| Formula | Case | Theory | Remark | Transition-state level on the energy profile, with the gas-phase reactant as zero [eV] |
|---|---|---|---|---|
| surface reaction N2H4(ads) → NH2NH(ads) + H(ads) on Cp-covered Mo(110) (1.7 Cp nm⁻²) | periodic surface cell of 1.75 square nanometres | optB88-vdW//rev-vdW-DF2 | the same calculation in rev-vdW-DF2 missed its lab check on clean surfaces' barriers; any barrier to entering the layer is left out | -0.90 |
| cyclo[C(CH2CH3)CH2CH2CH2CH2CH]_ads → cyclo[C(CH2CH3)CH2CH2CH2CHCH]_ads + H_ads at the ruthenium (10-11) surface | - | RPBE//rev-vdW-DF2 | - | 0.50 |